Simulation summary

crystal, symmetry, method, remark, mean electronic relative permittivity, long-wavelength refractive index (mean over directions)
copper niobium oxide (CuNbO3), "P2_1/c, no. 14", GGA-PBEsol, doubtful, 9.867, 3.141
magnesium lead zinc sulfide (Mg2PbZnS4), "P3m1, no. 156", GGA-PBEsol, -, 5.723, 2.392